First-principles data

Q: What does HSE06 on r²SCAN geometries give for a Ga atom (bonded to 5 O; to 4 O without the defect; 3.29 Å from the defect) at an O vacancy (charge +2; the missing O was bonded to 2 Ga and 1 Zn; nearest metals Ga at 1.9 Å, Ga at 2.0 Å, Zn at 2.0 Å, Zn at 3.2 Å and Ga at 3.3 Å) in amorphous Ga-Zn-O with Ga:Zn = 2:1 (remark: such values missed their lab check; a learned potential made the glass; includes a lasting rearrangement of the glass)?
A: The quadrupole coupling C_Q of ⁷¹Ga is -11.3 MHz.

Task: estimate the r2SCAN result for a Ga atom (bonded to 4 O; 3.95 Å from the defect) at interstitial H (charge +1; as a hydroxyl; nearest metals Ga at 2.4 Å, Ga at 2.4 Å, Ga at 2.5 Å, Ga at 2.9 Å and Zn at 3.1 Å) in amorphous Ga-Zn-O with Ga:Zn = 5:1 (remark: such values missed their lab check; a learned potential made the glass).
Answer: quadrupole coupling C_Q of ⁷¹Ga -20.5 MHz and field-gradient asymmetry η 0.53

Task: estimate the r2SCAN result for a Ga atom (bonded to 5 O; 3.95 Å from the defect) at an O vacancy with one H 2.2 Å away (charge -1; as H on metal; the missing O was bonded to 3 Ga; the metals nearest to the vacant site are Ga at 1.5 Å, Ga at 1.6 Å, Ga at 2.2 Å, In at 3.2 Å and Ga at 3.4 Å) in amorphous In-Ga-O with In:Ga = 1:5 (remark: such values missed their lab check; a learned potential made the glass; metals trap two of the electrons, and in HSE06 such forms are almost never as stable as charge +1).
Answer: quadrupole coupling C_Q of ⁷¹Ga -20.5 MHz and field-gradient asymmetry η 0.35